Simulation summary

- product complex of the gas-phase protolysis Ir(cod)Cp + CH3OH → Ir(CH3O)(cod) + CpH, singlet; cod: 1,5-cyclooctadiene: ωB97X-D3(BJ) entropy at 298 K and 1 bar relative to the separated reactants -172.1 J/(mol K), total Hirshfeld charge on the first reactant's atoms 0.20 e
- product complex for the gas-phase silylation reaction Ta(CH$_{3}$O)$_{5}$ + SiH$_{4}$ → Ta(CH$_{3}$O)$_{4}$(SiH$_{3}$) + CH$_{3}$OH, singlet state: ωB97X-D3(BJ) entropy at 298 K and 1 bar relative to the separated reactants -140.1 J/(mol K), total Hirshfeld charge on the first reactant's atoms 0.07 e